TiTaAl4(010) (space group No. 38), film thickness 7.8 Å
functional: PBEsol
work function: 4.41 eV

diamond cubic Si(110) (space group No. 227), H-terminated 15.5 Å slab
functional: PBE
ionization energy: 4.66 eV

Co2CuAg (space group Pmm2)
functional: LDA
computed band gap: 0.00 eV

SnSi5 (space group No. 156), arsenic on the tin site, 1 in every 4 substituted
functional: r2SCAN
lattice constant a: 3.948 Å
lattice constant c: 9.666 Å
mean distance from the doped site to its 4 nearest neighbours: 2.425 Å
change in volume per atom: -2.554 %

RuO2 (space group No. 205), chlorine on the oxygen site, 1 in every 16 substituted
functional: PW91
remark: doubtful: the average over energy may be far from the value at the Fermi level itself, and can even change the other way
density of states within about 0.4 eV of the Fermi level: 0.497 states/eV per atom

alpha-quartz GeO2(0001), film thickness 7.6 Å
functional: PBE+D3(BJ)
electron affinity: 5.19 eV

kesterite Cu2ZnSnS4, neutral sulfur on the tin site, 32-atom cell, μ_i = μ_i(pure element)
functional: PBE
remark: doubtful: it includes the strain energy of another functional's geometry
defect formation energy: 2.57 eV

ordered Ta0.5Nb0.5N(11-20) (space group No. 187), film thickness 4.4 Å
functional: PBE
density of states within about 0.2 eV of the Fermi level: 0.864 states/eV per atom